Li4SnVO6 (space group C2) by r2SCAN+U -> formation energy relative to the convex hull 59 meV atom⁻¹, ρ<sub>calc</sub> 4.38 g/cm3, formation enthalpy with spin-orbit coupling -2.262 eV/atom
SrMg2Sn2 (space group P21/m) by r²SCAN -> L* (CIELAB colour) 76, a* -1, yellowness (b*) -7, CIELAB chroma 7
PdAuTe<sub>4</sub> (space group C2/m) by r2SCAN+rVV10 -> reflectivity (450 nm) 73 %, reflectivity (550 nm) 79 %, reflectivity (633 nm) 80 %, reflectivity (650 nm) 80 %
Ag<sub>3</sub>Mg<sub>2</sub>RuO<sub>6</sub> (space group C2/m) by r²SCAN -> average partial charge on silver by Bader partitioning 0.62 e, average partial charge on magnesium by Bader partitioning 1.75 e, average partial charge on ruthenium by Bader partitioning 2.08 e, average partial charge on oxygen by Bader partitioning -1.24 e